Computed values

Compound, Symmetry, Case, measured, Theory, Remark, Result
HfAu4Si, Cmmm, on the lattice of HfAu4Ga, -, DFT-PBEsol, -, average nearest-neighbor distance ⟨d_NN⟩ 2.830 Å; avg. NN distance at the Si site (10 neighbors) 2.847 Å
Cu2TeCl6, R-3, -, -, r²SCAN+D3(BJ), -, atomic volume 24 Å3/atom
double perovskite Ba2CdWO6, Fm-3m, -, -, r²SCAN+rVV10+SOC, -, calculated electronic band gap 3.4 eV
NaHfZrN3, C2/m, -, -, optB88-vdW, doubtful, average electron effective mass 0.74 m0
MgIrCuGa, F-43m, -, -, revTPSS, -, ΔE_f -0.3 eV atom⁻¹
Cu2GaBTe2Se2, C2, -, -, PET-MAD-S 1.6 (machine-learned potential), -, ΔE_f -0.2 eV atom⁻¹
SrPdCuGe2, I-4m2, under 4 GPa, -, DFT-r2SCAN, without LO-TO splitting, maximum zone-center phonon frequency (no LO-TO splitting) 222 cm⁻¹
cubic SrF2, -, CaF2-type starting structure, -, DD-r²SCANH, -, calculated electronic band gap 12.1 eV
CaCl2-type RuO2, Pnnm, -, "RuO2 (phase not stated): band gap = 0 eV (metallic, no gap)", DFT (LDA), -, calculated electronic band gap 0.0 eV
MgHgBe2Te4, P3m1, -, -, DFT-r2SCAN, without LO-TO splitting, maximum zone-center phonon frequency (no LO-TO splitting) 478 cm⁻¹
GaAl2B2N5, R3m, -, -, PET-OMat-S (machine-learned potential), -, lowest zone-centre optic mode frequency (negative when imaginary) 116.2 cm⁻¹
Cs2PoBr2Cl4, I4/mmm, -, -, DFT-PBEsol, -, hole conductivity effective mass (directional harmonic mean) 1.725 m0; G_VRH 5.95 GPa; Young's modulus (Voigt–Reuss–Hill average) 15.04 GPa; maximum zone-centre vibrational frequency of the computational cell 267.3 cm⁻¹; mixing energy relative to Cs2PoBr6 and Cs2PoCl6 in the Fm-3m structure 2.683 meV/atom; Poisson's ratio (Voigt–Reuss–Hill average) 0.265
Pt2RhAl, P4/mmm, -, -, HSE12, -, "near-Fermi-level density of states (DOS, window half-width ≈ 0.2 eV) 0.371 states/eV per atom; ⟨v_F⟩ 7.300 10⁵ m/s; G_VRH 124.7 GPa; Young's modulus (Voigt–Reuss–Hill average) 321.9 GPa; elastic stiffness c11 370.9 GPa; elastic stiffness c12 215.8 GPa"
SiSn, P-6m2, biaxially strained by +2% in the (0001) plane, -, DFT-r2SCAN, -, E_strain 10.20 meV/atom; mean in-plane normal stress in the tension-positive convention 2.910 GPa
Pd5In, R32, -, -, PET-OMat-S (machine-learned potential), -, G_VRH 39.70 GPa; Young's modulus (Voigt–Reuss–Hill average) 109.2 GPa; elastic stiffness c11 209.6 GPa; elastic stiffness c12 133.0 GPa; elastic stiffness c13 97.71 GPa; elastic stiffness c33 230.4 GPa
MnPd2Pb, Fm-3m, biaxially strained by -1.2% in the (001) plane, -, DFT-PBEsol, -, atomic volume 17 Å3/atom